Calculated properties

We ran r2SCAN with a full core hole on an O atom (of a hydroxyl; neighbours Ga at 1.88 Å (which has 4 O), Zn at 1.93 Å (4 O); H at 1.005 Å; 1.0 Å from the defect) at interstitial H (charge +1; as a hydroxyl; nearest metals Ga at 2.5 Å, Zn at 2.5 Å, Zn at 2.9 Å, In at 3.1 Å and In at 3.4 Å) in a-InGaZnO4 (low density, 5.24 g/cc) (broadened by 1 eV, energy scale aligned to the experimental peak of ZnO) (remark: not checked against measurements; a learned potential made the glass) and found that its O K-edge XAS peak cross-section (1st of 2 peaks) is 1.18 Mb and its absolute height of the 2nd of 2 peaks in the oxygen K-edge absorption spectrum is 1.26 Mb.